Calculated properties

When a (1 1 0) slab of Al4 Ni1 [#139] (3.9 Å thin film) is calculated with HISS (remark: doubtful: it includes the strain energy of another functional's geometry), the surface energy σ is 1.48 J/m^2.

When a (0001) slab of Cu2 Mg1 Zn4 [#166] (12.4 Å thin film) is calculated with HSE (remark: doubtful: it includes the strain energy of another functional's geometry), the surface energy σ is 1.10 J/m^2.

When Ti3Mn4Cr [Im-3m] is calculated with mTASK (remark: doubtful), the density of states within about 0.4 eV of the Fermi energy is 1.012 states/eV per atom, the near-EF spin polarization is -44.27 % and the largest local magnetic moment (spin contribution) is 3.245 Bohr magnetons.

We ran PBE0 on As2SSe2 [C2/m] and found that its absorption edge at α = 10 μm⁻¹ is 1.826 eV, its reflectance R at λ = 589 nm is 53.51 %, its refractive index at 589 nm is 6.242, its k (589 nm) is 1.120, its refractive index at 193 nm is 0.517 and its k (193 nm) is 2.512. Experiment gives As2SSe2 (amorphous) a refractive index of 2.7 (at 1550 nm).

We ran MACE-MPA-0 (machine-learned potential) on Ni1 Pd3 S4 [#84] and found that its cell volume per atom is 17.4 Å³/atom.

We ran HSE on a neutral missing sulfur atom (site 1 of 3) in Ge4 S3 Sn3 Te4 [#8] (42-atom supercell) and found that its computed largest Eg near the Fermi energy is 0.371 eV and its computed HOMO-LUMO energy gap ΔEHL is 0.050 eV.

We ran r²SCAN on As substituting for N (site 5 of 5) in Ga7AlN5P3 [P3m1] (1 in 15) and found that its ΔE_sub is 1.49 eV.

We ran MACE-MPA-0 (machine-learned potential) on a (1 0 0) slab of Al4 Ir1 Ni2 Pt1 [#107] (8.1 Å thin film) and found that its surface energy σ is 1.46 J/m^2.

We ran r²SCAN on substitutional aluminum on the gallium site in Ga1 Mo3 Se3 [#176] (on 1 of 4 sublattice sites) and found that its ΔE_sub is 0.75 eV.

When a (0 1 0) slab of Ge1 Si1 [#8] (7.9 Å slab, dangling bonds saturated with H) is calculated with r²SCAN, the computed electronic band gap is 1.38 eV. As measured, Si0.5Ge0.5 (alloy, amorphous) has an optical gap of 1.43 eV (film, hydrogenated a-Si,Ge:H, about 50 at.% Ge, magnetron sputtered, Tauc plot).

We ran DFT-LDA on C substituting for B in CaYB2O6 [R-3] (1 in 8) and found that its density of states within about 0.4 eV of the Fermi energy is 0.469 states/eV per atom.

When substitutional titanium on the manganese site (14-fold site) in Au4 Mn3 [#139] (on 1 of 15 sublattice sites) is calculated with GGA-PBEsol (remark: not the ground state), the density of states within about 0.4 eV of the Fermi energy is 0.625 states/eV per atom, the near-EF spin polarization is -31.26 %, the total spin magnetic moment of the cell is 52.25 Bohr magnetons and the largest local magnetic moment (spin contribution) is 3.873 Bohr magnetons.

We ran GGA-PBEsol on Mn4CoCu3Zn8 [Fmmm] and found that its volumetric mass density is 8.225 g/cm3, its average nearest-neighbor distance is 2.570 Å, its a is 7.115 Å, its unit cell dimension b is 10.60 Å, its lattice parameter c is 10.63 Å and its average bond length from Co to its 12 closest atoms is 2.588 Å.

We ran GAM on a (0 0 1) slab of Ga4 In4 Mg1 [#139] (9.4 Å thin film) and found that its vacuum work function is 3.82 eV.

When a neutral missing rhodium atom in Al5 Rh1 Zr1 [#123] (28-atom supercell) is calculated with OFR2, the density of states within about 0.4 eV of the Fermi energy is 0.337 states/eV per atom.

We ran HSE on a neutral La vacancy in CaLa2In9 [P4/mmm] (24-atom cell) and found that its density of states within about 0.4 eV of the Fermi energy is 0.458 states/eV per atom.